Simulation summary

[mBEEF] Chevrel-phase SrMo6S8: density of states N(E) averaged over approximately E_F ± 0.4 eV = 0.511 states/eV per atom
[PBEsol] ScZr3Ru4 (R-3m, rhombohedral), scandium-site magnesium (Mg(Sc)), 1 in 4: substitution energy E_sub = 1.12 eV